Calculated properties

ZrHfSr₂O₆ in Cm / r2SCAN / m_e*: 0.49 m₀
HfTi2Pt4As4 in I-42m / r2SCAN / m_e*: 0.43 m₀
rhombohedral KNbO3 in R3m / LDA / m_e*: 0.52 m₀
ScSbSeTe₂ in C2/m / r2SCAN+D3(BJ) / m_e*: 0.55 m₀
W₂Ca₃O₉ in R3̄m / PBEsol / m_e*: 0.62 m₀
CaAgPO4 in I-4 / HSE06 / m_e*: 0.57 m₀
RhNbSi in F4̄3m / WC / m_e*: 0.17 m₀
Be₂HgS₂Se in R3m / r2SCAN+D3(BJ)-ATM / m_e*: 0.19 m₀
Ag₂BeGeO₄ in I4̄ / HSE06 / m_e*: 0.35 m₀
SnAu₂BaSe₄ in I222 / PBEsol / m_e*: 0.43 m₀
Pb₂TiBaO₆ in P4mm / PBEsol / m_e*: 0.26 m₀
HgSr₂P₂ in I4/mmm / BLYP / m_e*: 0.30 m₀
BiSnF₅ in C2/c / r2SCAN (remark: doubtful) / m_e*: 0.58 m₀
KBrCl2 in R-3m / HSE06 / m_e*: 1.01 m₀
SnZn₂GeN₄ in I4̄ / HSE06 / m_e*: 0.16 m₀
ZnSnS₂ in C2 / TM / m_e*: 0.48 m₀
MgCu2SiS2Se2 in Fmm2 / HSE06 / m_e*: 0.23 m₀
NaSr2AgCl6 in R3 / PBEsol / m_e*: 0.43 m₀
Ir₄P₄TeSe₃ in R3 / PBEsol / m_e*: 0.55 m₀
Cd₅MgS₂Te₄ in P3m1 / r2SCAN / m_e*: 0.13 m₀
GaMg₂AgO₄ in I4̄2m / r2SCAN / m_e*: 0.31 m₀
MgCdZn3Se5 in Imm2 / AM05 / m_e*: 0.12 m₀
GaNaP₂Se₃S₃ in P1 / rVV10 / m_e*: 0.32 m₀
Rb4Sn3GeSb2Bi2 in Cm / HSE06 / m_e*: 0.12 m₀